ωB97M-V//ωB97X-D3(BJ) run on the gas-phase addition MoO2I2 + Si2H6 → MoO(SiH3O)(SiH3)I2 (remark: not checked against measurements) finished: ΔG_rxn (200 °C, 1 bar) = -5.7 kJ/mol, ΔG_rxn (300 °C, 1 bar) = 11.5 kJ/mol, ΔG_rxn (400 °C, 1 bar) = 28.6 kJ/mol